Simulation summary

formula; symmetry; case; theory; substitution energy [eV]
ordered LiFeP0.5As0.5; #99; substitutional O on the P site, 1/4 substitution; DFT-PBE; 0.06